Simulation summary

[HISS] α-Al2O3 (space group R-3c), P on Al's site, net spin 0 μB at charge +2 and 1 μB at charge +1 (remark: one charge is never the lowest (negative U); this method missed its lab check): trap level Et − Ev (+/2+) = 5.82 eV, trap depth Ec − Et (+/2+) = 3.62 eV
[DFT-HSE06] sinoite (disilicon dinitride oxide), Cu incorporated on the Si sublattice, in its lowest form at each charge (remark: not checked against measurements): trap level Et − Ev (3-/2-) = 5.60 eV, pressure derivative of the (-2/-3) level position above the valence-band maximum = 22 meV/GPa, pressure coefficient of the (-2/-3) transition level relative to the conduction band, as depth below the CBM = 36 meV/GPa